Simulation summary

## cubic Cs<sub>2</sub>CdZnCl<sub>6</sub> [#225]
r²SCAN+rVV10 results
electrons per atom (filled shells, Cs 5p): 6.0
band centre from the valence band top (filled shells, Cs 5p): -5.70 eV
electrons per atom (filled shells, Cd 4d): 10
band centre from the valence band top (filled shells, Cd 4d): -6.82 eV
electrons per atom (filled shells, Zn 3d): 10
band centre from the valence band top (filled shells, Zn 3d): -5.09 eV

## tetragonal RuPdPt<sub>4</sub> [#123]
DFT (r2SCAN) results
shear modulus: 93.6 GPa
Young's modulus: 251 GPa
Poisson ratio: 0.34
density: 18.4 g/cm³
hydrostatic bulk modulus: 265 GPa
universal anisotropy index: 0.16